With r²SCAN, we obtain for AuMnPt2 in I4/mmm an average net Bader charge per Mn atom of 1.12 e, an average net Bader charge per Pt atom of -0.44 e and an average net Bader charge per Au atom of -0.25 e.

With r²SCAN, we obtain for B8Ir6Ta7 in P6/m an average net Bader charge per Ta atom of 1.59 e, an average net Bader charge per Ir atom of -0.91 e and an average net Bader charge per B atom of -0.71 e.

With r²SCAN, we obtain for Ga2Mg5 in Ibam an average net Bader charge per Mg atom of 1.41 e and an average net Bader charge per Ga atom of -3.53 e.

With r2SCAN+U, we obtain for fluor-buergerite (Al6B3FFe3NaO30Si6) an average net Bader charge per Na atom of 0.91 e, an average net Bader charge per Fe atom of 1.95 e, an average net Bader charge per Al atom of 2.60 e, an average net Bader charge per Si atom of 3.34 e, an average net Bader charge per B atom of 2.44 e and an average net Bader charge per O atom of -1.63 e.

Calculations on Ba2Au6ZnSi in Fm-3m with r²SCAN yield an average net Bader charge per Ba atom of 1.43 e, an average net Bader charge per Au atom of -0.74 e, an average net Bader charge per Zn atom of 0.42 e and an average net Bader charge per Si atom of 1.17 e.

With r²SCAN, we obtain for Ba4Cu3O9Sc in Pm-3n an average net Bader charge per Ba atom of 1.53 e, an average net Bader charge per Cu atom of 1.02 e, an average net Bader charge per Sc atom of 2.06 e and an average net Bader charge per O atom of -1.25 e.

Calculations on C20H22Br2I2N8O4S2 in P-1 with r2SCAN+rVV10 yield an average net Bader charge per Br atom of -0.67 e.

With r²SCAN, we obtain for CaO4Te in Pbcn an average net Bader charge per Ca atom of 1.67 e, an average net Bader charge per Te atom of 3.40 e and an average net Bader charge per O atom of -1.27 e.